DFT results

| crystal | theory | remark | result |
|---|---|---|---|
| a-Si–Ca–O–N (30.1 at.% Si, 7.1 at.% Ca, 54 at.% O and 8.8 at.% N) | r²SCAN+rVV10 | a learned potential made the glass | density 2.573 g/cm³; Young's modulus 81.1 GPa; mean coordination of the cations 4.34; mean bond length 1.839 Å; formation energy -2.74 eV/atom |
| a-SnSbSe (atomic ratio Sn:Sb:Se = 5:17:78) | r²SCAN+rVV10 | a learned potential made the glass | density 4.790 g/cm³; Young's modulus 16.0 GPa; mean bond length 2.531 Å; formation energy -0.0760 eV/atom |
| a-Zn<sub>26.6</sub>Sn<sub>15.6</sub>O<sub>57.8</sub> | r²SCAN with HSE06's shift | a learned potential made the glass | refractive index at 633 nm 2.093 |
| a-Nb<sub>20.9</sub>Ti<sub>5.6</sub>Ta<sub>2.9</sub>O<sub>70.6</sub> | r²SCAN with HSE06's shift | a learned potential made the glass | calculated Tauc gap 4.18 eV; refractive index at 633 nm 2.215 |
| a-Ga<sub>19.8</sub>Zn<sub>9.5</sub>In<sub>9.1</sub>Sn<sub>2.9</sub>O<sub>58.7</sub> | r²SCAN+rVV10 | a learned potential made the glass | density 5.793 g/cm³; Young's modulus 105 GPa; mean coordination of the cations 4.76; mean bond length 1.990 Å; formation energy -1.85 eV/atom |
| amorphous Mg57Si43 oxide | HSE06 hybrid DFT | a learned potential made the glass | calculated gap with tail states 5.37 eV |
| glassy InSnGaOx (In:Sn:Ga = 51:35:14) | r²SCAN+rVV10 | a learned potential made the glass | density 6.540 g/cm³; Young's modulus 118 GPa; mean coordination of the cations 5.59; mean bond length 2.094 Å; formation energy -1.80 eV/atom |
| a-Zn<sub>20.2</sub>Ga<sub>17.2</sub>Si<sub>5.6</sub>O<sub>57.1</sub> | r²SCAN+rVV10 | a learned potential made the glass | density 4.824 g/cm³; Young's modulus 87.4 GPa; mean coordination of the cations 4.21; mean bond length 1.892 Å; formation energy -1.98 eV/atom |
| FeCoBP amorphous alloy (atomic ratio Fe:Co:B:P = 58:30:6:6) | r2SCAN meta-GGA | a learned potential made the glass | density 7.722 g/cm³; mean coordination 12.4; mean bond length 2.524 Å; formation energy 0.0104 eV/atom |
| amorphous Zn41Mg30Ge19Sn10 oxide | r²SCAN with HSE06's shift | a learned potential made the glass | refractive index at 633 nm 1.869 |
| a-In<sub>37.4</sub>Zn<sub>3.3</sub>O<sub>59.3</sub> | r²SCAN with HSE06's shift | a learned potential made the glass | refractive index at 633 nm 2.166 |
| amorphous Si55Mg36Y9 oxide | r2SCAN meta-GGA | a learned potential made the glass | static dielectric constant 7.69 |
| a-Zr<sub>4</sub>Te<sub>29.3</sub>O<sub>66.7</sub> | r²SCAN with HSE06's shift | a learned potential made the glass | calculated Tauc gap 3.52 eV; refractive index at 633 nm 2.169 |
| amorphous Ga19Si12Te69 | r²SCAN with HSE06's shift | a learned potential made the glass | refractive index at 1550 nm 3.528 |
| a-Sn<sub>21.6</sub>Zn<sub>17.6</sub>O<sub>60.8</sub> | r²SCAN+rVV10 | a learned potential made the glass | density 6.336 g/cm³; Young's modulus 117 GPa; mean coordination of the cations 5.28; mean bond length 2.048 Å; formation energy -1.70 eV/atom |
| a-GaSbTeSe (atomic ratio Ga:Sb:Te:Se = 24:18:25:33) | r²SCAN with HSE06's shift | a learned potential made the glass; this method failed a lab check: Tauc gap, between like materials | calculated Tauc gap 1.21 eV |
| amorphous B43N30H27 at 2.656 g/cm³ | r²SCAN+rVV10 | a learned potential made the glass | Young's modulus 400 GPa; mean coordination 4.03; mean bond length 1.579 Å; formation energy -0.444 eV/atom; pressure 19 GPa |
| a-GeSiSe (atomic ratio Ge:Si:Se = 36:27:37) | r²SCAN+rVV10 | a learned potential made the glass | density 4.148 g/cm³; Young's modulus 48.3 GPa; mean coordination 3.26; mean bond length 2.404 Å; formation energy -0.0702 eV/atom |
| a-Zr<sub>18.3</sub>Ti<sub>15</sub>O<sub>66.7</sub> | r²SCAN+rVV10 | a learned potential made the glass | density 4.861 g/cm³; Young's modulus 127 GPa; mean coordination of the cations 6.25; mean bond length 2.054 Å; formation energy -3.50 eV/atom |
| a-Al–Ba–Si–O–N (18.2 at.% Al, 13.6 at.% Ba, 10.6 at.% Si, 48.4 at.% O and 9.2 at.% N) | r²SCAN+rVV10 | a learned potential made the glass | density 3.918 g/cm³; Young's modulus 76.1 GPa; mean coordination of the cations 5.07; mean bond length 2.230 Å; formation energy -2.88 eV/atom |
| a-Hf–Y–O–N (21.7 at.% Hf, 17.8 at.% Y, 41.1 at.% O and 19.4 at.% N) | r²SCAN+rVV10 | a learned potential made the glass | density 7.619 g/cm³; Young's modulus 138 GPa; mean coordination of the cations 5.95; mean bond length 2.212 Å; formation energy -3.10 eV/atom |
| a-GeSeS (atomic ratio Ge:Se:S = 23:38:39) | r²SCAN+rVV10 | a learned potential made the glass | density 3.282 g/cm³; Young's modulus 12.6 GPa; mean coordination 2.46; mean bond length 2.282 Å; formation energy -0.146 eV/atom |
| a-GeAsSbSe (atomic ratio Ge:As:Sb:Se = 18:8:12:62) | r2SCAN meta-GGA | a learned potential made the glass | static dielectric constant 12.0 |
| a-GeSbSe (atomic ratio Ge:Sb:Se = 38:19:43) | r²SCAN with HSE06's shift | a learned potential made the glass | refractive index at 1550 nm 4.043 |
| a-Al–B–Si–O–N (16.9 at.% Al, 16.5 at.% B, 10 at.% Si, 30 at.% O and 26.6 at.% N) | r2SCAN meta-GGA | a learned potential made the glass | static dielectric constant 6.97 |
| a-Al<sub>20.7</sub>B<sub>13.7</sub>Ti<sub>4.7</sub>O<sub>60.9</sub> | r²SCAN with HSE06's shift | a learned potential made the glass | calculated Tauc gap 4.14 eV; refractive index at 633 nm 1.711 |
| a-Sn<sub>19.8</sub>In<sub>12</sub>Si<sub>3.5</sub>O<sub>64.7</sub> | r²SCAN with HSE06's shift | a learned potential made the glass | refractive index at 633 nm 2.026 |
| amorphous Si56Ca44 oxide | r²SCAN with HSE06's shift | a learned potential made the glass | calculated Tauc gap 6.34 eV; refractive index at 633 nm 1.601 |
| a-La–Si–O–N (20.8 at.% La, 20 at.% Si, 35.6 at.% O and 23.7 at.% N) | r2SCAN meta-GGA | a learned potential made the glass | formation energy -2.564 eV/atom |
| a-Zr–Hf–La–O–N (20.6 at.% Zr, 15.6 at.% Hf, 2.7 at.% La, 30.6 at.% O and 30.6 at.% N) | r2SCAN meta-GGA | a learned potential made the glass | static dielectric constant 30.6 |
| amorphous Si22In13Te42Se23 | r²SCAN+rVV10 | a learned potential made the glass | density 4.504 g/cm³; Young's modulus 17.2 GPa; mean coordination 2.84; mean bond length 2.575 Å; formation energy -0.228 eV/atom |
| a-Si–Y–Ta–O–N (14.4 at.% Si, 14.4 at.% Y, 8.1 at.% Ta, 48.7 at.% O and 14.5 at.% N) | HSE06 hybrid DFT | a learned potential made the glass | calculated gap with tail states 4.04 eV |